When Rb2InMoF6 [Fm-3m] is calculated with r2SCAN+U, the density of states effective mass for electrons is 3.2 m_0, the conduction band effective density of states N$_c$ at room temperature is 1.4e+20 cm⁻³, the gap to the next-higher conduction band in the same spin channel is 0.02 eV, the m$_h$* is 1.1 m_0, the valence-band density-of-states effective mass is 2.6 m_0 and the effective DOS N$_v$ (T = 300 K) is 1.1e+20 cm⁻³. We ran r2SCAN+U on monoclinic VCoCa$_2$O$_6$ [P2$_1$/m] and found that its density of states effective mass for electrons is 6.8 m_0, its conduction band effective density of states N$_c$ at room temperature is 4.4e+20 cm⁻³, its gap to the next-higher conduction band in the same spin channel is 0.00 eV, its m$_h$* is 1.4 m_0, its valence-band density-of-states effective mass is 5.1 m_0 and its effective DOS N$_v$ (T = 300 K) is 2.9e+20 cm⁻³. We ran r2SCAN+rVV10 on monoclinic C$_5$H$_{12}$CdCl$_3$N [Cc] and found that its density of states effective mass for electrons is 0.96 m_0, its conduction band effective density of states N$_c$ at room temperature is 2.4e+19 cm⁻³, its CB1–CB2 separation is 0.45 eV, its m$_h$* is 2.6 m_0, its valence-band density-of-states effective mass is 4.4 m_0 and its effective DOS N$_v$ (T = 300 K) is 2.3e+20 cm⁻³. When Rb2PaUS6 [Fm-3m] is calculated with r2SCAN+rVV10, the density of states effective mass for electrons is 3.2 m_0, the conduction band effective density of states N$_c$ at room temperature is 1.5e+20 cm⁻³, the gap to the next-higher conduction band in the same spin channel is 0.00 eV, the m$_h$* is 0.63 m_0, the valence-band density-of-states effective mass is 3.2 m_0 and the effective DOS N$_v$ (T = 300 K) is 1.5e+20 cm⁻³. We ran r2SCAN on monoclinic CsBC$_2$F$_8$ [P2$_1$/m] and found that its density of states effective mass for electrons is 1.1 m_0, its conduction band effective density of states N$_c$ at room temperature is 3e+19 cm⁻³, its CB1–CB2 separation is 0.47 eV, its m$_h$* is 11 m_0, its valence-band density-of-states effective mass is 11 m_0 and its effective DOS N$_v$ (T = 300 K) is 9.3e+20 cm⁻³. When monoclinic Sn$_2$In$_2$Te$_5$ [C2/m] is calculated with r2SCAN+rVV10, the density of states effective mass for electrons is 0.93 m_0, the conduction band effective density of states N$_c$ at room temperature is 2.3e+19 cm⁻³, the CB1–CB2 separation is 0.65 eV, the m$_h$* is 0.34 m_0, the valence-band density-of-states effective mass is 0.42 m_0 and the effective DOS N$_v$ (T = 300 K) is 6.9e+18 cm⁻³. We ran r2SCAN+rVV10 on rhombohedral MgCaPBr [R$\bar{3}$m] and found that its density of states effective mass for electrons is 1.5 m_0, its conduction band effective density of states N$_c$ at room temperature is 4.4e+19 cm⁻³, its CB1–CB2 separation is 0.50 eV, its m$_h$* is 1.4 m_0, its valence-band density-of-states effective mass is 3.1 m_0 and its effective DOS N$_v$ (T = 300 K) is 1.4e+20 cm⁻³. We ran r2SCAN on triclinic Mg$_2$As$_2$O$_5$ [P$\bar{1}$] and found that its density of states effective mass for electrons is 2.4 m_0, its conduction band effective density of states N$_c$ at room temperature is 9.3e+19 cm⁻³, its CB1–CB2 separation is 0.47 eV, its m$_h$* is 3.7 m_0, its valence-band density-of-states effective mass is 4.5 m_0 and its effective DOS N$_v$ (T = 300 K) is 2.4e+20 cm⁻³.